DFT results

[r2SCAN+U] rhombohedral LaFeO3 (R-3c): calculated least direct gap = 2.76 eV
[r²SCAN] FeO₆ReSr₂ (I4/m), neutral missing O atom (v_{O}): change of the net moment by a vacancy = -2 μB
[r2SCAN+rVV10] AgAuSe₃Te (P2₁/m): magnetic moment = 0.00 μB per atom
[RPBE] MnPt₆W (P4/mmm), compare: mixture: band gap in RPBE = 0.00 eV